Calculations on Ba₃ZrPbSnO₉ (space group Amm2) with SevenNet-l3i5 (machine-learned potential) (remark: without LO-TO splitting) yield a highest phonon wavenumber at q = 0 (without LO–TO splitting) of 699 cm-1.